First-principles data

crystal  space group  case  theory  result
Zr4NS  I4_1md  -  optB86b-vdW  theoretical VBM–CBM gap 0.00 eV
SnAu2U  R-3m  -  SOGGA  density of states N(E) averaged over approximately E_F ± 0.4 eV 1.696 states/eV per atom; highest spin magnetic moment among all atomic sites 2.090 μB
Pt3In2  P63/mmc  Bi substituting for In (site 3 of 3), 1 in 16  r²SCAN  unit-cell parameter a 5.619 Å; c 13.94 Å; mean dopant–neighbour distance over the 9 closest atoms 2.844 Å; relative change in volume per atom 0.999 %
stannite CdAg2GeSe4(100) surface  I-42m  film thickness 11.7 Å  r²SCAN  conduction band minimum below the vacuum level 5.04 eV